DFT results

DFT (PBEsol) gives Rh3Ru [P6_3/mmc, No. 194] a density of states within about 0.2 eV of the Fermi level of 1.369 states/eV per atom.
r2SCAN meta-GGA predicts that RhCu2Al3 [P4/mmm] has a density of states within about 0.2 eV of the Fermi level of 0.336 states/eV per atom.
r2SCAN meta-GGA predicts that a film, in (101) orientation, of Pd4Si (t ≈ 9 Å, outermost Pd atoms replaced with Au) has a density of states within about 0.2 eV of the Fermi level of 0.357 states/eV per atom.
DFT-LDA predicts that a film, in (0001) orientation, of BaPb3 (ca. 14 Å thick) has a density of states within about 0.2 eV of the Fermi level of 0.461 states/eV per atom.
HSE06 hybrid DFT gives the (10-10) surface plane of InScZr [P6_3/mmc, No. 194] (d_slab = 13.0 Å) (remark: doubtful: the cells may differ in a second way, such as a distortion that only some of them made, so their differences needn't come from the stated change) a density of states within about 0.2 eV of the Fermi level of 1.013 states/eV per atom.
AM05 gives Co2La6Rh [P-31m, No. 162] a density of states within about 0.2 eV of the Fermi level of 0.907 states/eV per atom.
r2SCAN meta-GGA predicts that Pt3Ni4 [Immm] has a density of states within about 0.2 eV of the Fermi level of 1.032 states/eV per atom, a spin polarisation near the Fermi level of -67.98 % and a largest spin moment on one atom of 0.910 μB.
r2SCAN meta-GGA gives GeIn5 [Cmmm, No. 65] a density of states within about 0.2 eV of the Fermi level of 0.424 states/eV per atom.